Simulation summary

Formula & Space group & System & Theory & Remark & Result \\
\hline
gas-phase dissociation tBuNH2 → CH3C(CH2)(CH3)NH2 + H & - & parent molecule: tert-butylamine & r²SCAN-D4//ωB97X-D3(BJ) & not checked against measurements & bond dissociation energy at 0 K 4.07 eV \\
4H-silicon carbide & - & P–vacancy defect pair (P_Si–V_Si), 4H polytype, Si(h) and Si(k) sites, q = 0, S = 3/2, symmetry ~Cs & HSE & - & total spin population on the C atoms 2.86 electrons; total spin population on the P atoms 0.01 electrons; total spin population on the Si atoms 0.14 electrons \\
Al(CH3)2Cl adsorbed on Al-terminated γ-TiAl(110) & - & - & optB88-vdW//rev-vdW-DF2 & the same calculation in rev-vdW-DF2 missed its lab check on binding energies & ΔG_ads (harmonic approximation, 200 °C, 10 Pa) 0.09 eV; ΔG_ads (harmonic approximation, 300 °C, 10 Pa) 0.37 eV; ΔG_ads (harmonic approximation, 400 °C, 10 Pa) 0.65 eV \\
one In adatom on unsupported graphene with a four-atom hole (a C and its three first neighbours) whose 6 dangling bonds are each passivated by one H & - & - & r²SCAN+rVV10 & this method missed its lab check & binding strength at the deepest site, measured from the isolated atom (positive if bound) 1.67 eV; saddle-point energy for permeation relative to the free atom 0.71 eV; lowest-energy-site energy with respect to bulk indium 0.97 eV; energy at the through-sheet saddle point with respect to bulk indium 3.35 eV; energy at the most stable site relative to an adatom on the pristine sheet -0.73 eV; energy at the top of the pass-through path measured from the adatom state on the pristine monolayer 1.65 eV \\
La2Au & Pnma & r2SCAN structure, axes b < a < c & LAK & - & vF (Fermi-surface average) 3.47 ×10⁵ m/s \\
MoNF3(a) + H(a) → MoNF2(a) + HF(a) step on a β-Mo2N(001) slab with both Mo and N in the terminating layer & - & - & RPBE//rev-vdW-DF2 & - & Ea relative to separately adsorbed reactants 2.14 eV \\
polar orthorhombic (Pca21) Hf0.5Zr0.5O2 with Ba on 6.25% of the cation sites and Ta on 12.5% of the cation sites & - & no applied stress, one SQS realization with cell contents Hf13Zr13Ta4Ba2O64 & r²SCAN & - & orientationally averaged static dielectric constant, clamped cell 26.8; long-axis (a) static dielectric constant, strain-clamped 23.3; static dielectric tensor component ε22 at constant strain 29.7; εcc(0) at fixed strain, c being the polar axis 27.5 \\
reduced-density amorphous InGaZnO4 (ρ = 5.53 g cm⁻³) & - & O atom (bonded to 2 In, 1 Ga and 1 Zn at 1.84 to 2.25 Å), quenched structure 2, no defects & r²SCAN & such values missed their lab check; a learned potential made the glass & ¹⁷O C_Q -1.89 MHz; electric field gradient asymmetry parameter 0.72 \\
H-covered GaN(0001)-(2×2) surface with N adatoms & - & neutral B atom on Ga's site, 1.05 nm² surface cell & ωB97M-V//r²SCAN+rVV10 & r2SCAN+rVV10 missed its lab check & segregation energy from the fifth atomic layer to the top atomic layer (a covered site) (negative if favourable) -0.56 eV; total-energy difference E3 − E5 for segregation from the fifth to the third atomic layer -0.23 eV \\
Al(CH3)3* on RuAl(100) (Al-terminated) with 16.7 F per nm² pre-adsorbed & - & surface cell area 1.07 nm² & rev-vdW-DF2 & the surface itself rearranges; an adsorbed state may be short-lived & Al–C bond distance in the adsorbate 1.97 Å \\
rutile-type TiO2 with 2 substitutional Ga on the Ti sublattice and 1 vacancy on the O sublattice per 8-formula-unit cell & - & most stable configuration considered, (001) epilayer with +2% biaxial strain, P1 symmetry, undistorted rutile axes ordered so that a ≤ b & r²SCAN+rVV10 & not checked against measurements; the cell is polar, so this may be a frozen ferroelectric's response; undoped rutile TiO2 comes out much too soft; includes local shifts around the defects & formal-charge ionic polarization 11.5 μC/cm2 \\
silver & Fm-3m & freestanding 1.31-nm-diameter nanowire oriented along the [111] direction, 55 atoms per period & RPBE on rescaled r²SCAN geometries & - & density of states at the Fermi level 0.297 states/(eV atom) \\
[CeF5(H2O)]²⁻ anion in water & - & six-coordinate octahedral, total spin 1/2 & ωB97M-V/SMD//B3LYP-D4 with 12 explicit outer waters & - & net IAO charge on the outer-sphere waters -0.54 e \\
surface reaction SiBr2CH3_ads → SiBrCH3_ads + Br_ads on single-crystal Mo(110) & - & - & harmonic transition-state theory on rev-vdW-DF2 & this method missed its lab check on barriers; a reactant or product has no intact minimum; further bonds break past the saddle & log10 of the forward rate constant in s⁻¹ at 200 °C 11.1; log10 of the forward rate constant in s⁻¹ at 300 °C 11.3; log10 of the forward rate constant in s⁻¹ at 400 °C 11.5 \\
Be-Hf co-doped wurtzite AlN with 8.33% Be and 8.33% Hf on the cation sites & - & no applied stress, one SQS realization with cell contents Al40Be4Hf4N48 & r²SCAN+rVV10 & - & density 4.118 g/cm^3; effective polar phonon frequency perpendicular to c 635 cm⁻¹; effective frequency of polar phonons polarised along c 474 cm⁻¹ \\
magnesium iridium gallium boride (Mg2Ir5GaB2) & P4/mbm & r2SCAN lattice parameters and atomic positions & r²SCAN & - & G/A (ballistic) across (001) 0.562 ×10¹⁵ S/m²; G/A (ballistic) across (100) 0.379 ×10¹⁵ S/m²; G/A (ballistic) across (110) 0.350 ×10¹⁵ S/m²; G/A (ballistic) across (101) 0.553 ×10¹⁵ S/m²; G/A (ballistic) across (111) 0.545 ×10¹⁵ S/m² \\